{"formula": "h-boron nitride", "case": "Si–Si complex (Si_{B}–Si_{B}), q = +1, S = 1/2, approximately C1 symmetry, experimental lattice", "xc": "hybrid DFT (HSE06)", "net spin on all the B atoms [electrons]": 0.09, "net spin on all the N atoms [electrons]": 0.31, "net spin on all the Si atoms [electrons]": 0.60}
{"formula": "3C-carborundum", "case": "B–P complex (B_{C}–P_{Si}), 3C structure, spin-1/2 center with net charge +1 and roughly Cs symmetry", "xc": "hybrid DFT (HSE06)", "remark": "probably depends on the cell's size", "net spin on all the B atoms [electrons]": 0.32, "net spin on all the C atoms [electrons]": 0.49, "net spin on all the P atoms [electrons]": 0.00, "net spin on all the Si atoms [electrons]": 0.19}